Calculated properties

free-standing (101) slab of tetragonal (P42/nmc) ZrO2 with 5 cation layers, indexed on a 3.6 × 3.6 × 5.2 Å cell, with 1 HCl taken up on each face per 45 Å² cell
functional: one-shot HSE06 on r²SCAN+rVV10 orbitals and geometries
remark: not checked against measurements
surface energy (mean of both faces, relative to the crystal and free HCl at 0 K): 0.50 J/m2
total energy referenced to the bulk monoclinic (P21/c) crystal and isolated HCl molecules at T = 0 K: 238.1 meV per cation
relative energy of the parent bulk polymorph, referenced to bulk monoclinic P21/c: 96.6 meV per cation
adsorption energy per HCl relative to the bare film (negative if favorable): -1.876 eV

free-standing (011) slab of monoclinic (P21/c) Hf0.5Zr0.5O2 with 8 cation layers, Hf and Zr in alternate planes, with 4 H2O taken up on each face per 38 Å² cell
functional: one-shot HSE06 on r²SCAN+rVV10 orbitals and geometries
remark: the same calculation in r2SCAN+rVV10 missed its lab check
surface energy (mean of both faces, relative to the crystal and free H2O at 0 K): -0.38 J/m2
adsorption energy per H2O relative to the bare film (negative if favorable): -1.133 eV

a free-standing (112) film of 16 cation layers cut from tetragonal (P42/nmc) HfO2, indexed on a 3.6 × 3.6 × 5.2 Å cell, bare, held to its symmetry
functional: one-shot HSE06 on r²SCAN+rVV10 orbitals and geometries
remark: not checked against measurements; keeps its phase only while its symmetry is held
surface energy (mean of both faces): 1.70 J/m2
total energy relative to the bulk m-phase (P21/c): 395.9 meV per cation

free-standing (110) film of 11 cation layers cut from zinc blende (F-43m) ZnO, indexed on a 4.5 × 4.5 × 4.5 Å cell, bare
functional: r²SCAN+rVV10
remark: not checked against measurements
surface energy (mean of both faces): 1.34 J/m2
energy relative to bulk wurtzite (P63mc): 239.2 meV per cation
energy of the crystal that it was cut from relative to the bulk wurtzite (P63mc) phase: 17.1 meV per cation
magnitude of the vacuum-level step across the film: 0.01 eV

5-cation-layer free-standing (110) slab of NaCl-type GaN (Fm-3m), bare
functional: one-shot HSE06 on r²SCAN+rVV10 orbitals and geometries
remark: not checked against measurements; unsure, as the film's gap is nearly or fully closed in r2SCAN+rVV10; it may have no barrier to the lower form; only metastable
surface energy (mean of both faces): 2.23 J/m2
energy relative to bulk wurtzite (P63mc): 1672.0 meV per cation